DFT results

rev-vdW-DF2 run on saddle-point configuration for an inward S hop at the Si-terminated ZrSi2(021) surface, axes c < a < b, 1.6 S atoms/nm², between its most stable site on the surface and that up to 2.58 Å deep finished: height of S above the clean surface's top atoms = -2.26 Å, distance from S to the nearest Si = 2.17 Å, distance from S to the nearest Zr = 2.45 Å, Bader charge of S = -1.37 e
rev-vdW-DF2 run on sulfur interstitial in the subsurface region of TaSi2(10-12) (Si-terminated), most stable subsurface site at depths of 2.15 to 4.3 Å, 1.0 S per nm² (remark: a host atom moved far off its site; metastable, as a structure with a displaced host atom lies over 1 eV lower) finished: height of S above the clean surface's top atoms = -3.81 Å, distance from S to the nearest Si = 2.17 Å, distance from S to the nearest Ta = 2.25 Å, Bader charge of S = -1.33 e
rev-vdW-DF2 run on saddle-point configuration for an inward S hop at the Si-terminated IrSi(011) surface, b < a < c, S coverage 1.3 nm⁻², between the lowest-energy site at depth ≤ 2.15 Å and that at 2.15–4.3 Å (remark: a whole plane shifted sideways, so it may depend on the slab's size) finished: height of S above the clean surface's top atoms = -3.31 Å, distance from S to the nearest Ir = 2.24 Å, distance from S to the nearest Si = 2.28 Å, Bader charge of S = -0.69 e
rev-vdW-DF2 run on transition state for sulfur diffusion into Si-terminated tetragonal WSi2(112), S at 1.2 at./nm², between its strongest binding sites 0 to 2.15 Å and 2.15 to 4.3 Å under the surface (remark: the saddle leads to a state with a displaced host atom) finished: height of S above the clean surface's top atoms = -4.03 Å, distance from S to the nearest Si = 2.09 Å, distance from S to the nearest W = 2.21 Å, Bader charge of S = -1.41 e
rev-vdW-DF2 run on S adsorbed on Si-terminated NiSi2(111), sulfur in the energetically favored site, area density 2.0 nm⁻² finished: height of S above the clean surface's top atoms = 1.41 Å, distance from S to the nearest Ni = 2.31 Å, distance from S to the nearest Si = 2.33 Å, Bader charge of S = -0.86 e
rev-vdW-DF2 run on S adsorbed on Si-terminated Mo3Si(110), sulfur in the energetically favored site, area density 1.5 nm⁻² finished: height of S above the clean surface's top atoms = 1.40 Å, distance from S to the nearest Si = 2.16 Å, distance from S to the nearest Mo = 2.50 Å, Bader charge of S = -0.95 e
rev-vdW-DF2 run on interstitial sulfur just below the palladium (111) surface, S: 1.7 at./nm², strongest-binding site ≤ 2.15 Å deep (remark: a host atom moved far off its site) finished: height of S above the clean surface's top atoms = -0.37 Å, distance from S to the nearest Pd = 2.16 Å, Bader charge of S = -0.06 e
rev-vdW-DF2 run on sulfur interstitial in the subsurface region of PtSi(011) (Si-terminated), cell convention b < a < c, S, 1.3 nm⁻², most stable site with depth d ≤ 2.37 Å (remark: a host atom moved far off its site; metastable, as a structure with a displaced host atom lies lower) finished: height of S above the clean surface's top atoms = -1.65 Å, distance from S to the nearest Si = 2.11 Å, distance from S to the nearest Pt = 2.31 Å, Bader charge of S = -0.71 e